Calculated properties

Calculations on Be2Hf (space group P6/mmm) with MS0 yield an average DOS within approximately ±0.2 eV of the Fermi level of 0.518 states/eV per atom and a mean Fermi velocity ⟨v_F⟩ of 4.999 10⁵ m/s.